DFT results

We ran DFT-PBEsol on TiNiSb (F-43m) and found that its electron-phonon coupling parameter is 0.534 and its electronic mean free path at T = 300 K is 2.227 nm.

When NaLiRaSnSe4 (I-4) is calculated with r²SCAN+D3(BJ)+SOC, the average volume per atom is 28.8 Å³ per atom.

When MgZrPd2 (I4/mmm) is calculated with PET-MAD-S 1.6 (machine-learned potential), the average volume per atom is 17.3 Å³ per atom.

When Ta2CrCu (Fm-3m) is calculated with DFT-PBEsol, the DOS near EF (about ±0.2 eV) is 0.818 states/eV per atom, the average vF is 3.267 10⁵ m/s, the Voigt–Reuss–Hill shear modulus is 51.87 GPa, the Hill-averaged Young's modulus is 144.3 GPa, the elastic stiffness c11 is 270.4 GPa and the elastic stiffness c12 is 196.2 GPa.

We ran PET-OMAD-S (machine-learned potential) on SrMg2Sn2 (I4/mmm) and found that its elastic stiffness c44 is 19.49 GPa, its Poisson's ratio (Hill) is 0.282, its longitudinal acoustic velocity (polycrystalline average) is 3.796 km s⁻¹, its polycrystalline transverse sound velocity is 2.092 km s⁻¹ and its Debye temperature ΘD from the average sound velocity is 230.4 K.

We ran optB88-vdW on ScAlSi (P-62m) and found that its DOS near EF (about ±0.2 eV) is 0.439 states/eV per atom.

We ran DFT-r2SCAN on SrMgZn2Ga (Imm2) and found that its electron-phonon coupling parameter is 0.508 and its electronic mean free path at T = 300 K is 6.574 nm.

When Ag5InF8 (I-4) is calculated with DFT-PBEsol, the average volume per atom is 13.1 Å³ per atom.

Experiment gives MgGeO3 (phase not stated) a formation enthalpy of -1208.3 kJ/mol (298 K). When post-perovskite magnesium metagermanate is calculated with DFT-r2SCAN, the E_f is -2.21 eV per atom.

We ran PET-OMat-S+D3(BJ) (machine-learned potential) on Rb2Ge2SbBi (Cm) and found that its average volume per atom is 34.6 Å³ per atom.

When L12 Mn3Ge is calculated with DFT-PBEsol, the lowest ω_opt(Γ) (< 0 if imaginary) is 183.8 cm^-1.

We ran r²SCAN+rVV10 on ScMoN3 (Ama2) and found that its average volume per atom is 13.0 Å³ per atom.

We ran DFT-PBEsol on LuIn2Al (P4/mmm) and found that its in-plane ρλ product is 10.22 10⁻¹⁶ Ω m², its ρλ along the c-axis is 12.37 10⁻¹⁶ Ω m², its Poisson's ratio (Hill) is 0.269, its longitudinal acoustic velocity (polycrystalline average) is 3.767 km s⁻¹, its polycrystalline transverse sound velocity is 2.117 km s⁻¹ and its Debye temperature ΘD from the average sound velocity is 253.0 K.

When Sc2Al3AgSe8 (Imm2) is calculated with DFT-r2SCAN, the average volume per atom is 23.3 Å³ per atom.

We ran DFT-HSE06 on Ir2PdCd3 (Cmmm) and found that its E_f is -0.02 eV per atom.

When NbPtAl2 (P4/mmm) (+1.5% uniaxial strain along [001], other dimensions held) is calculated with HISS, the computed electronic band gap is 0.00 eV.

We ran N12 on LiZrBi (P4/nmm) and found that its DOS near EF (about ±0.2 eV) is 1.045 states/eV per atom.

When Ba2SrIn (P4/mmm) is calculated with DFT-HSE06, the DOS near EF (about ±0.2 eV) is 0.612 states/eV per atom, the average vF is 3.728 10⁵ m/s, the Voigt–Reuss–Hill shear modulus is 9.85 GPa, the Hill-averaged Young's modulus is 23.86 GPa, the elastic stiffness c11 is 29.20 GPa and the elastic stiffness c12 is 5.34 GPa.

We ran PET-OMat-S (machine-learned potential) on Y2Ni2Ga (Immm) (-0.75% biaxial strain parallel to (001)) (remark: without LO-TO splitting) and found that its highest-frequency Γ mode without LO–TO splitting is 213 cm^-1.

We ran DFT (LDA) on IrNiCu (P3m1) and found that its DOS near EF (about ±0.2 eV) is 1.370 states/eV per atom, its average vF is 2.462 10⁵ m/s, its spin polarisation near the Fermi level is -6.99 % and its maximum atom-resolved spin moment is 0.198 μB.

When LiSrAs (P4/nmm) (in the LiSrP lattice) is calculated with DFT-HSE06, the average nearest-neighbour interatomic distance is 2.787 angstrom and the mean As-site bond distance (CN = 4) is 2.635 angstrom.

We ran DFT-HSE06 on Ti2RuSi2 (P4/mbm) (remark: doubtful: it includes the strain energy of another functional's geometry) and found that its E_f is -0.91 eV per atom.

When K2TaNbO6 (Imm2) (-1% biaxial strain parallel to (010)) is calculated with DFT-HSE06 (remark: doubtful: the cell's symmetry or starting geometry may have kept it from a lower structure), the computed minimum direct band gap is 3.145 eV.

When Mg2Cd4TeSSe4 (C2/m) is calculated with DFT-PBEsol, the average volume per atom is 22.1 Å³ per atom.